Simulation summary

DFT (r2SCAN) gives RuNiLaBaO6(1 0 0) (I-4) (d_slab = 8.3 Å) a theoretical energy gap of 0.7 eV.

HSEsol predicts that eta-Sn4Au (Ccce) has a theoretical energy gap of 0.0 eV.